r²SCAN+rVV10 run on KOH·4H2O (space group P21/c) finished: vibrational free energy at 50 K = 211 meV per atom, vibrational free energy at 100 K = 209 meV per atom, vibrational free energy at 200 K = 202 meV per atom, vibrational free energy at 298 K = 190 meV per atom, vibrational free energy at 600 K = 129 meV per atom, vibrational free energy at 1000 K = 10 meV per atom
r2SCAN meta-GGA run on Na5Eu4Si4O16F (space group I-4), at 300 K finished: phononic part of the thermal conductivity for heat flow along the crystallographic a axis = 0.93 W/(m·K), κ_L,b = 0.93 W/(m·K), κ_lat (c axis) = 1.2 W/(m·K)
r2SCAN meta-GGA run on RuGdO4 (space group P-1), temp. 600 K finished: cubic anharmonicity of the forces at classical thermal amplitudes as a percentage of the harmonic term = 22, percentage of the inverse lifetime of heat-carrying phonons due to four-phonon collisions = 13, percentage of lattice thermal conductivity from wave-like tunnelling = 32
r2SCAN meta-GGA run on Zn2GeSiAs4 (space group I-4) finished: electronic part of the relative permittivity (ε_el) = 12.1, ε_ion = 1.63, refractive index n = 3.48, optical birefringence = 0.043, reflectance R (hν < E_g) = 0.307, electronic polarisability = 33.1 Å³ per formula unit
r²SCAN+rVV10 run on β-bismuth monoiodide finished: root-mean-square displacement of Bi along one axis at 298 K = 0.143 Å, root-mean-square displacement of I along one axis at 298 K = 0.160 Å
r²SCAN+rVV10 run on La4N2Te2Se (space group C2/m), temp. 600 K finished: phonon frequency below which 50% of the heat is carried for a grain size of 100 nm = 59 cm⁻¹, phonon frequency below which 90% of the heat is carried for a grain size of 100 nm = 369 cm⁻¹
r²SCAN + spin-orbit coupling run on Ba4Hf3S10 (space group I4/mmm), electrons (remark: The undoped crystal's own electrons and holes change the coefficient by 10 μV/K or more up to 10¹⁸ per cm³ at 900 K, and the second set's often at heavier doping and lower temperature too. Those values hang on the gap, and on giving electrons and holes the same relaxation time. r2SCAN usually makes a gap too narrow. HSE06 gives these bands a gap of 1.43 eV) finished: maximum PF/τ at room temperature = 6.2 ×10¹⁰ W/(m K² s), maximum PF/τ at 600 K = 13 ×10¹⁰ W/(m K² s), maximum PF/τ at 900 K = 21 ×10¹⁰ W/(m K² s)
r²SCAN + spin-orbit coupling run on cadmium diarsenide (CdAs2) (space group I4122), p-type conduction (remark: The undoped crystal's own electrons and holes change the coefficient by 10 μV/K or more up to 10¹⁸ per cm³ at 600 K and up to 10¹⁹ at 900 K, and the second set's often at heavier doping and lower temperature too. Those values, of which some even have their sign reversed, hang on the gap, and on giving electrons and holes the same relaxation time. r2SCAN usually makes a gap too narrow. HSE06 gives these bands a gap of 0.93 eV) finished: maximum PF/τ at room temperature = 12 ×10¹⁰ W/(m K² s), maximum PF/τ at 600 K = 32 ×10¹⁰ W/(m K² s), maximum PF/τ at 900 K = 51 ×10¹⁰ W/(m K² s)